First-principles data

Task: estimate the HSE06-D3(BJ) on r²SCAN+rVV10 geometries result for monolayer ZrSSe on monolayer ZrSe2, Se-Zr-S from the bottom, in AbC BcA stacking (stacking sequence read from the bottom up, capital letters denote anions, lattice-matched by strain) (remark: not checked against measurements; sensitive to the layer spacing, which this method didn't relax).
Answer: ΔE relative to AbC AbC stacking 46.17 meV per unit cell

Q: What does PBE0-D3(BJ) on r²SCAN+rVV10 geometries give for the reaction Ga-O + NH3 → Ga-NH2 + H-O of one molecule with one Ga-O bond in a-Ga2O3 (one representative bond, d(Ga–O) = 1.88 Å, forming ∠Ga–O–Ga = 123° and 136°, attacked Ga bound to 4 O, leaving O to 3 Ga) (remark: the same calculation in r2SCAN+rVV10 missed its lab check on reaction energies; a learned potential made the glass; other bonds change too; the search is unsure in glasses with a metal; the attacked bond doesn't fully break)?
A: The reaction energy relative to the gas-phase molecule and the pristine glass (negative = exothermic) is 0.47 eV.

Task: estimate the PBEsol on r²SCAN geometries result for Ni at a substitutional site in Hf in P6_3/mmc, #194 (remark: not checked against measurements).
Answer: Ni defect formation energy (reference: elemental bulk Ni) 0.50 eV

Task: estimate the RPBE ΔSCF on r²SCAN+rVV10 geometries result for a surface W atom (bonded to 10 W, and to O and 2 N of the adsorbate; 0.1 Å above the adsorbate-free surface's top heavy atom) beside intact adsorbed N2O on pristine tungsten (110) substrate (coverage = 0.88/nm2) (remark: its lab check passed, but had no case like this; at best metastable, as a reacted form is lower).
Answer: W 4f7/2 core-level binding energy relative to EF (calibrated against one experimental peak) 31.69 eV and W 4f7/2 core-level shift with respect to the substrate line 0.29 eV

Q: What does LAK on r²SCAN geometries give for InAlP2, P-4m2 phase, with 3.12% of P replaced by C (6.8 × 10^20 cm^-3) (non-SOC calculation, ordered alloy host at its undoped r2SCAN lattice constants, periodic neutral impurity array) (remark: not checked against measurements)?
A: The εv − εF for the undoped host with a jellium background at matched hole concentration is 0.199 eV.

Task: estimate the ωB97X-D3(BJ) result for an intermediate of the gas-phase ligand exchange Mo((CH3)3CN)2Cl2 + AlH3 → MoH((CH3)3CN)2Cl + AlH2Cl (singlet, with both the reactant and the product bonds).
Answer: S − ΣS(free reactants) at 298 K, 1 bar -153.5 J/(mol K), d(Mo–Al) of the additional bond between the reactants 2.96 Å, Mayer bond order for the additional inter-reactant Mo-Al bond 0.24 and q_Hirshfeld (first reactant fragment) 0.09 e

Task: estimate the HSE06 on r²SCAN+rVV10 geometries result for monolayer PtS2 on a polar monolayer of CuGaP2Se6 (√3×√3 on 1×1 cells, rotated by 30°, the polar layer strained to fit, the polar layer's dipole towards PtS2, which lies on its side with the Cu) (remark: not checked against measurements; the polarity is only the starting one, as the polar layer doesn't keep both).
Answer: theoretical energy band gap 1.40 eV

Q: What does r²SCAN+rVV10 give for the band of the O-H stretch of weakly hydrogen-bonded OH bonded to Si (one mode per cell) at the reacting site after the step O-H* + HfCl4 → O-HfCl3* + HCl on α-quartz SiO2(0001) surface with 9.7 geminal silanols/nm² (cell covering 1.4 square nanometres) (remark: such values missed their lab check in r2SCAN+rVV10; the product may have lower forms; rough for a hydrogen-bonded group)?
A: The Morse-corrected vibrational frequency is 3543 cm^-1.

Q: What does RPBE give for Mg_3/θ-TaN(0001)-Ta (clean surface, Ta-terminated) (most favorable adsorption geometry found, cluster unreacted with the surface) (remark: the same calculation in r2SCAN+rVV10 missed its lab check)?
A: The energy per atom to break the cluster up completely into isolated adatoms on the surface is -0.06 eV, the binding energy of one atom to the rest of the adsorbed cluster, relative to an isolated adatom (positive if bound) is -0.06 eV, the energy per metal atom referenced to the bulk phase of the metal is -0.54 eV and the average energy per atom needed to remove all atoms of the cluster from the surface to vacuum as free atoms is 1.87 eV.

Task: estimate the r²SCAN molecular dynamics result for one impact of a neutral 50 eV Xe atom on fluorinated m-HfO2(-111) (18.3 F/nm²) (projectile launched perpendicular to the surface, aimed to miss fluorine at height 1.0 Å by 1.14 Å and hafnium at depth 0.5 Å by 1.30 Å, 0 K substrate, negative depths lie above the highest host atom) (remark: one trajectory, not a mean).
Answer: E_kin,slab(t = 412.5 fs) 12.65 eV and E_kin,slab(t = 454.5 fs) 12.22 eV

Q: What does PBEsol + non-self-consistent spin-orbit coupling on rescaled r²SCAN geometries give for a freestanding 1.48 nm thick membrane with (110) surface orientation, made of OsAl in Pm-3m, #221 (number of atomic layers N = 7)?
A: The DOS at EF is 0.796 states/(eV atom).

Task: estimate the r²SCAN ΔSCF on r²SCAN+rVV10 geometries result for a C atom (bonded to 2 H, N and C; one of 4 alike) of intact adsorbed Hf(NEtMe)4 on pristine molybdenum (110) substrate (coverage = 0.65/nm2) (remark: its lab check passed, but had no case like this).
Answer: C 1s core-level binding energy relative to EF (calibrated against one experimental peak) 285.62 eV